DFT results

TASK run on monoclinic Ag₂Te₂Se(010) surface (C2/m), 8.2 Å thick layer finished: work function = 4.99 eV
r2SCAN run on rhombohedral AuSnSb (R3) finished: enthalpy of formation = 0.00 eV per atom
HISS run on tetragonal TlCuMnSe₂ (I-4m2), Bi replacing Mn (BiMn), on 1 of 5 sublattice sites (remark: not the ground state) finished: calculated widest DOS gap near the Fermi level E_F = 1.010 eV, calculated energy separation between the highest filled and lowest empty states = 1.010 eV, total spin moment per cell = 19 μB, maximum local spin moment = 4.524 μB
PBEsol run on tetragonal TlInF₃ (I4/mmm) finished: V/N = 18.5 Å³/atom
r2SCAN run on cubic AgS₂(001) surface (Pa-3), 15.3 Å thick layer finished: DOS near E_F (about ±0.2 eV) = 0.483 states/eV per atom
r2SCAN+SOC run on tetragonal LaZnRhGe₂(100) surface (I-4m2), 8.3 Å thick layer finished: surface energy σ = 1.26 J/m^2
r2SCAN run on orthorhombic Cd₂GeAs₄ (Pnma), Pb replacing Cd (PbCd), on 1 of 8 sublattice sites finished: energy of substitution = 0.82 eV
r2SCAN run on orthorhombic InGa₄AlP₆ (Pmm2), Si replacing Ga (SiGa) (site 2 of 4), on 1 of 8 sublattice sites finished: energy of substitution = 1.63 eV
r2SCAN run on hexagonal Sc₂SbBi (P6₃/mmc) finished: enthalpy of formation = -1.01 eV per atom
rMS-RPBEl run on WB2 (R-3m), neutral O interstitial, 36-atom cell, B-rich (remark: doubtful: it includes the strain energy of another functional's geometry) finished: ΔE_f = 1.96 eV
WC run on monoclinic La₂NiAu₂(001) surface (C2/m), 10.5 Å thick layer (remark: doubtful: it includes the strain energy of another functional's geometry) finished: surface energy σ = 1.12 J/m^2
PBEsol run on Cd6SSe2Te3 (Pmm2), neutral Te-on-Cd antisite (site 1 of 4), 24-atom cell (remark: doubtful) finished: total spin moment per cell = 0.222 μB, maximum local spin moment = 0.059 μB
HSE06 run on hexagonal Y₂Cu₂Te (P-6m2), Mn replacing Cu (MnCu) (site 2 of 2), 5.56% Mn doping (remark: doubtful) finished: total spin moment per cell = 6.892 μB
BEEF-vdW run on rhombohedral Ba₃W₂O₉ (R-3c), Hf replacing Ba (HfBa), on 1 of 6 sublattice sites finished: calculated widest DOS gap near the Fermi level E_F = 2.423 eV, calculated energy separation between the highest filled and lowest empty states = 0.910 eV
AM05 run on NaCuBrI (P3m1) finished: enthalpy of formation = -0.84 eV per atom
r2SCAN run on rhombohedral Mg₂PbMnO₆ (R3), Li replacing Mg (LiMg) (site 1 of 2), on 1 of 8 sublattice sites finished: energy of substitution = 3.73 eV
HSE06 run on monoclinic Cd₄Hg₃Se₃Te₄ (Cm), neutral Te vacancy (VTe) (site 1 of 4), 42-atom host supercell finished: calculated widest DOS gap near the Fermi level E_F = 0.624 eV, calculated energy separation between the highest filled and lowest empty states = 0.624 eV
PBEsol run on Tl2ZrBr6 (C2/m) finished: enthalpy of formation = -1.31 eV per atom
r2SCAN run on hexagonal Nb₅MoC₆ (P-62m) finished: DOS near E_F (about ±0.4 eV) = 0.686 states/eV per atom, polycrystalline shear modulus in the Voigt-Reuss-Hill approximation = 116.5 GPa, VRH Young's modulus = 308.3 GPa, MoC–NbC mixing energy (P-6m2 endmembers as reference) = 10.61 meV/atom, VRH Poisson's ratio = 0.323, polycrystalline P-wave velocity = 7.613 km/s
HSE06 run on monoclinic InGa₃Al₂N₆(100) surface (C2), 9.6 Å thick layer finished: surface energy σ = 2.06 J/m^2
LDA run on cubic MgScZnIn(110) surface (F-43m), 7.2 Å thick layer finished: DOS near E_F (about ±0.2 eV) = 0.615 states/eV per atom
G0W0+BSE run on monoclinic SrV₂O₆ (C2/m) finished: electron–hole binding energy of the lowest direct excitonic state = 1.256 eV, optical gap (lowest bright exciton) = 3.954 eV, BSE refractive index at 589 nm = 2.217
r2SCAN run on tetragonal Sr₂PdAg₃Sb₄ (P-4m2), Ni replacing Ag (NiAg) (5-fold site), 6.67% Ni doping finished: unit-cell parameter a = 4.694 Å, c-axis lattice parameter = 11.45 Å, mean dopant-site bond length (CN = 5) = 2.560 Å, relative variation of the volume per atom = -1.146 %
SevenNet-l3i5 (machine-learned potential) run on orthorhombic Ca₂MnNi₄Ge₃ (C222), Sr replacing Ca (SrCa), on 1 of 6 sublattice sites (remark: not the ground state) finished: energy of substitution = 0.47 eV
WC run on In2Te (P-3m1), (0001) surface, 22.1 Å film finished: work function = 3.70 eV
PBEsol run on tetragonal Y₂BiO₂ (I4/mmm), In replacing Y (InY), on 1 of 10 sublattice sites finished: energy of substitution = 4.99 eV
r2SCAN run on Ta2Nb5Rh (I4/mmm), neutral Rh-on-Nb antisite (next to 2 Nb, 2 Rh and 4 Ta), 32-atom cell finished: DOS near E_F (about ±0.4 eV) = 0.797 states/eV per atom
HSE06 run on trigonal Fe₂Si (P-3m1), Pb replacing Si (PbSi), on 1 of 12 sublattice sites finished: DOS near E_F (about ±0.4 eV) = 0.378 states/eV per atom, spin polarisation of the electronic states near the Fermi level = -47.75 %, total spin moment per cell = 57.84 μB, maximum local spin moment = 3.042 μB
r2SCAN run on BaAg, (010) film, about 10 Å thick, with Au for the outermost Ag finished: calculated band gap = 0.00 eV
HSE06 run on orthorhombic Sc₃Ru₂Co (Cmmm) finished: calculated band gap = 0.00 eV
PBEsol run on Ca3MgNb2N6 (P1) finished: bulk elastic modulus = 112 GPa
OFR2 run on zinc-blende ZnSe (F-43m), Ir substituting for Zn, 1 in 16 (remark: doubtful: it includes the strain energy of another functional's geometry) finished: energy of substitution = 3.68 eV